DFT results

Compound, Space group, Case, Theory, Remark, Result
Pb4Se3Te, Cmmm, "Bi substituting for Te, 1 in 4", HSE06, -, computed widest gap near the Fermi level 0.363 eV; computed gap between filled and empty levels 0.000 eV
Pu2TaRh9, P-3m1, -, r2SCAN, "doubtful: a missing or small moment may come from starting with too little spin, or none", volume 15.2 Å³/atom
NiCr2S4, I41/amd, "Zn substituting for Ni, 1 in 4", r2SCAN, doubtful, density of states within about 0.4 eV of the Fermi level 0.253 states/eV per atom; spin polarisation near the Fermi level 91.89 %; net spin moment of the cell 18 μB; largest spin moment on one atom 2.835 μB
CaAu2In, "Fm-3m, #225", "mercury-for-gold substitution, 1/16 substitution", PBEsol, -, density of states within about 0.4 eV of the Fermi level 0.368 states/eV per atom